Calculated properties

## gaseous BBr3(NHMe2), name: tribromo(dimethylamine)boron
binary-encounter-Bethe (BEB) theory on Hartree-Fock orbitals with an ωB97M-V threshold results
remark: this method missed its lab check
maximum total electron-impact ionization cross section: 21.3 Å²

## gaseous Nb(NH2)2, name: diamidoniobium
binary-encounter-Bethe (BEB) theory on G0W0 levels//ωB97X-D3(BJ) results
remark: not checked against measurements
maximum total electron-impact ionization cross section: 12.9 Å²
energy of the electron-impact ionisation cross-section maximum: 66 eV

## gaseous TeBr, name: tellurium monobromide
binary-encounter-Bethe (BEB) theory on G0W0 levels//ωB97X-D3(BJ) results
remark: this method missed its lab check
maximum total electron-impact ionization cross section: 10.1 Å²

## gaseous SeBr(NH2), name: amidobromoselenium
binary-encounter-Bethe (BEB) theory on G0W0 levels//ωB97X-D3(BJ) results
remark: this method missed its lab check
maximum total electron-impact ionization cross section: 11.6 Å²

## gaseous SiCl2(thf), name: dichloro(tetrahydrofuran)silicon
binary-encounter-Bethe (BEB) theory on G0W0 levels//ωB97X-D3(BJ) results
remark: this method missed its lab check
maximum total electron-impact ionization cross section: 22.9 Å²

## gaseous IrMeCl2, name: dichloro(methyl)iridium
binary-encounter-Bethe (BEB) theory on G0W0 levels//ωB97X-D3(BJ) results
remark: not checked against measurements
maximum total electron-impact ionization cross section: 16.6 Å²
energy of the electron-impact ionisation cross-section maximum: 70 eV

## gaseous RuS2, name: ruthenium disulfide
binary-encounter-Bethe (BEB) theory on G0W0 levels//ωB97X-D3(BJ) results
remark: not checked against measurements; a ground state's spin is unsure
maximum total electron-impact ionization cross section: 13.8 Å²
energy of the electron-impact ionisation cross-section maximum: 64 eV

## gaseous HNiPr2, name: diisopropylamine
binary-encounter-Bethe (BEB) theory on G0W0 levels//ωB97X-D3(BJ) results
remark: this method missed its lab check
maximum total electron-impact ionization cross section: 20.4 Å²

## gaseous Zn(allyl)Me, name: (allyl)(methyl)zinc
binary-encounter-Bethe (BEB) theory on Hartree-Fock orbitals with an ωB97M-V threshold results
remark: this method missed its lab check
maximum total electron-impact ionization cross section: 13.5 Å²

## gaseous SnCl3(OAc), name: (acetato)trichlorotin
binary-encounter-Bethe (BEB) theory on Hartree-Fock orbitals with an ωB97M-V threshold results
remark: this method missed its lab check
maximum total electron-impact ionization cross section: 18.2 Å²

## gaseous ScMe, name: methylscandium
binary-encounter-Bethe (BEB) theory on G0W0 levels//ωB97X-D3(BJ) results
remark: not checked against measurements; spin-contaminated
maximum total electron-impact ionization cross section: 9.13 Å²
energy of the electron-impact ionisation cross-section maximum: 57 eV

## gaseous RhF5, name: rhodium pentafluoride
binary-encounter-Bethe (BEB) theory on G0W0 levels//ωB97X-D3(BJ) results
remark: not checked against measurements
maximum total electron-impact ionization cross section: 10.5 Å²
energy of the electron-impact ionisation cross-section maximum: 116 eV